DFT results

crystal & system & method & remark & interatomic distance between the reacting ruthenium and oxygen atoms at the transition state [Å] & interatomic distance between the reacting ruthenium and carbon atoms at the transition state [Å] \\
\hline
amorphous Si3N4 with 4.3 NH2 and 4.3 NH per nm² & reaction [C4H7O2]* + Ru(tmm)(CO)3 → [C4H7O2]Ru(tmm)(CO)2* + CO (Ru(tmm)(CO)3 = tricarbonyl(trimethylenemethane)ruthenium) at a full inhibitor layer of butanoic acid (bound by nPrCOOH + NH2* → C4H7O2* + NH3; 4.3 per nm²), 1.16 nm² cell & r2SCAN+rVV10 & one patch of a glass that a learned potential made; the slab has a lower form & 2.71 & 2.94 \\